Computed values

When monoclinic Ca3BrCl2F3 (space group C2/m) is calculated with PBE, the energy of formation is -3.11 eV per atom.